Calculated properties

Formula  Symmetry  Functional  Remark  E_form [eV atom⁻¹]
Ni2AuZn  I4/mmm  TPSS  doubtful: it includes the strain energy of another functional's geometry  -0.10
C4H6O2Te2  No. 2  r2SCAN+D3(BJ)  -  -0.32
In2GaPAs2  Pm  DFT-PBEsol  -  -0.21
Fe3PdTe8  No. 12  DFT-PBEsol  -  -0.17
Sr2TiSnO6  No. 225  DFT (r2SCAN)  -  -2.96
Al3S4  No. 12  r2SCAN+D4  -  -1.08
Ir5Pt3  I-4m2  DFT-PBEsol  -  0.09
HfZrTi2O8  No. 111  hybrid DFT (HSE06)  -  -3.33